| crystal | symmetry | system | experiment | theory | remark | result |
|---|---|---|---|---|---|---|
| Ti4Co7Ge6 | Im-3m | under 2 GPa | - | PBEsol | doubtful | near-Fermi-level density of states (DOS, window half-width ≈ 0.4 eV) 0.613 states/eV per atom |
| thortveitite-type In2Ge2O7 | - | +3.6% [100]/[010] shear strain | unstrained In2Ge2O7 (C2/m): band gap 4.43 eV | PBE | - | calculated Eg 1.99 eV |
| In5GaN6 | Cm | uniaxial strain ε = +0.8% along [001] | - | LDA | - | energy difference ΔE with respect to the unstrained lattice 0.365 meV atom⁻¹; axial stress under uniaxial loading (tensile positive) 1.230 GPa |
| TaMo2Cu2Al6 | Cm | biaxially strained by -1.6% in the (001) plane | - | PET-OMat-S (machine-learned potential) | - | volume 14.8 Å³ per atom |